Crystal & Space group & Method & Lowest optical phonon frequency at Γ (imaginary shown as negative) [cm⁻¹] \\
\hline
SnHf3O8 & Immm & PBEsol & 56.09 \\